Calculated properties

rammelsbergite (NiAs2) (Pnnm), (100) surface, 9.3 Å film
functional: PBEsol
electron work function: 4.8 eV

fcc Ni(001) surface, 13.9 Å film
functional: PBEsol
electron work function: 5.0 eV
experiment: work function = 5.22 eV ((001) face)

NbP(110) surface (I4$_{1}$md), 10.6 Å film
functional: PBE
electron work function: 3.9 eV

AgCuAl$_{2}$(11-20) surface (R3m), 8.6 Å film
functional: vdW-DF
electron work function: 3.9 eV

Nb2AsP (Imm2), (010) surface, 6.8 Å film
functional: PBEsol
electron work function: 4.7 eV

FeCo$_{2}$(0001) surface (P-3m1), 12.3 Å film
functional: PBE
electron work function: 5.0 eV

WGe$_{2}$(100) surface (I4/mmm), 5.0 Å film
functional: PBEsol
electron work function: 4.6 eV

C54 TiSi$_{2}$(010) surface, 10.2 Å film
functional: BLYP
electron work function: 4.1 eV
experiment: TiSi2 (Fddd): work function = 4 eV